At the B3LYP-D4/C-PCM level, neutral Si–N bond hydrolysis in Si(NH₂)₃–NHSi(CH₃)₃ (SiCN cluster model) in water (+3 explicit H2O, pure H2O, associative) (remark: this method missed its lab check; ωB97M-V's Si-N barriers are far below those from measured etch rates) shows a G(top) − G(bottom) at 25 °C for the two points that set the ωB97M-V barrier of 76.3 kJ/mol.

According to harmonic transition-state theory on RPBE//rev-vdW-DF2, SiH(CH₃)₃* dissociation to Si(CH₃)₃* + H* at the (111) surface of iridium (remark: the path may rise further; it probably has a faster way to split; only an estimate, as no saddle converged; the reactant is unbound in this method, so this means little) has a log10(k_f/s⁻¹) at 200 °C of 11.1, a log10(k_f/s⁻¹) at 300 °C of 11.3 and a log10(k_f/s⁻¹) at 400 °C of 11.5.

According to transition-state theory on PBE0-D3(BJ), the gas-phase reaction TiCp(OiPr)3 → TiCp(OH)(OiPr)2 + propene (remark: not checked against measurements) has a lg(k∞/s⁻¹) at T = 200 °C of -13.6, a lg(k∞/s⁻¹) at T = 300 °C of -8.8 and a lg(k∞/s⁻¹) at T = 400 °C of -5.5.

According to DD-RSH-CAM, Y on Ti's site in anatase TiO2 (space group I41/amd) (remark: this method missed its lab check) has an acceptor level (0/−1) above E_v of 1.74 eV and an acceptor level (0/−1) below E_c of 2.92 eV.

At the PBE0-D3(BJ)/SMD//B3LYP-D4 level, HF-mediated Ge–Si bond scission in the SiGe model cluster GeH₃-SiH₃ in water (3 extra explicit H2O, [etchant] = 1 M, direct route, no adduct) (remark: this method missed its lab check; ωB97M-V's barriers for Ge and SiGe are far above those from measured etch rates) shows a Gibbs free energy barrier at 25 °C (largest rise from the reactants or any preceding minimum) of 168.1 kJ/mol and a decadic logarithm of the Eyring–Polanyi rate per bond in s⁻¹ at 25 °C with etchant at 1 mol dm⁻³ of -16.7.

At the r2SCAN+rVV10 level, HCHO adsorbed on Si0.5Ge0.5(100)-(2×1), with one H on each dimer atom (coverage 0.82 per nm², intact) (remark: one random arrangement of the alloy; at best metastable, as a reacted form is lower in r2SCAN+rVV10) shows a nearest nonbonded approach of adsorbate O to surface Ge of 3.26 angstrom, a largest-magnitude change in C-O bond length on adsorption (signed) of 0.005 angstrom and a largest-magnitude change in C-H bond length on adsorption (signed) of -0.002 angstrom.

According to r²SCAN, the point defect As(Si) in β-Si₃N₄ (space group P6₃/m, no. 176) (q = -3) (remark: such values missed their lab check) has a nitrogen 1s initial-state core-level shift (CLS) in binding energy with respect to the pristine crystal, for the one atom with the lower value among 2 inequivalent types 1.6 Å from the center of the defect of -1.98 eV, an initial-state ΔE_B(N 1s) w.r.t. perfect crystal (one atom at r = 1.6 Å from defect center, higher-valued of 2 site types at this r) of -1.80 eV, an initial-state N 1s core-level shift ΔE_B with respect to the perfect crystal for the atom at 2.3 Å from the defect centre of -3.78 eV, an initial-state N 1s core-level shift ΔE_B with respect to the perfect crystal for the atom at 2.8 Å from the defect centre of -3.84 eV, an initial-state N 1s core-level shift ΔE_B with respect to the perfect crystal for the atom at 3.0 Å from the defect centre of -1.41 eV and an initial-state N 1s core-level shift ΔE_B with respect to the perfect crystal for the atom at 3.1 Å from the defect centre of -1.50 eV.

According to DD-PBE0, F_O in a-InGaZnO₄ (cooling rate 270 K/ps) (host O site with Ga/In/Ga/In neighbours originally at 1.88/2.18/2.22/2.30 Å, E_F at CB minimum, w.r.t. ½F₂ and ½O₂) (remark: a learned potential made the glass; not checked against measurements; one site in one model; may include the glass's own relaxation) has an E_form, charge state +1 of -0.10 eV.

According to RPBE on rescaled r2SCAN geometries, B trapped at a vacancy of Si in RuSi (space group Pm-3m) (B next to 4 Ru and 1 Si, including the vacancy's formation, B taken from B2H6 with release of H2, removed Si referred to the pure element) (remark: not checked against measurements) has a solution energy without ZPE correction of 1.75 eV and a solution energy E_sol with r²SCAN ZPE of 1.41 eV.

At the B2GP-PLYP-D3(BJ)//ωB97X-D3(BJ) level, the NbF₃ + F⁺ + 2e⁻ channel in the electron ionization of gas-phase NbF₄ (remark: not checked against measurements; a ground state's spin is unsure) shows a 0 K thermochemical limit for the reaction of 23.07 eV.

According to ωB97X-D3(BJ), gaseous SiF2(NEt2)⁻ (singlet, anion of: (diethylamido)difluorosilicon) has a distance from central Si to ligand F of 1.695 angstrom, a d(Si–N) of 1.788 angstrom, a θ_F-Si-F of 94 ° and a F-Si-N bond angle of 99 °.

According to r2SCAN-D4//ωB97X-D3(BJ), gaseous GeH3(OH) (name: hydroxygermane) (remark: not checked against measurements) has a vertical ionization energy of 10.69 eV and an adiabatic ionisation potential (AIP) of 10.36 eV.

According to HSE, N on O's site in θ-Al2O3 (space group C2/m) (charge +2, spin 1/2, on the O site with 3 Al at a mean 1.83 Å, about C1 symmetry, nucleus: Al with 5 O at 1.85 to 2.01 Å and 1 N at 2.08 Å, 2.08 Å from the atom with the most spin) has a ²⁷Al nuclear quadrupole coupling constant (NQCC) of -2.70 MHz, an EFG asymmetry parameter η of 0.58, an atomic spin population (Voronoi partitioning) of -0.001 electrons, a l = 0 projected spin population in the atom's PAW sphere of -0.002 electrons, a p-orbital spin population in the atom's PAW sphere of -0.002 electrons and a d contribution to the site's PAW-sphere spin magnetisation of 0.001 electrons.

According to HSE, the point defect Auᵢ in low quartz (SiO₂) (charge-state-specific ground-state geometry) (remark: energies and stresses disagree on it; not checked against measurements) has a relaxation volume for q = +2, E_F at the VBM of 9.4 Å^3 and a relaxation volume of the defect with charge +2, electron chemical potential at the CBM of 43.1 Å^3.

According to r²SCAN, Cu on Ru's site in RuAl (space group Pm-3m) has a Bader charge on Cu of -0.72 e, a local magnetic moment on Cu of 0.0 μB, a trace of the relaxation volume tensor of -0.7 Å^3, a shortest Cu-Al interatomic distance of 2.63 angstrom and a shortest Cu-Ru interatomic distance of 2.93 angstrom.

At the CCSD(T)//ωB97X-D3(BJ) level, the gas-phase reaction e + NiCl₂(OH₂) → H₂O⁺ + NiCl₂ + 2e (remark: not checked against measurements) shows a 0 K thermochemical limit for the reaction of 13.32 eV.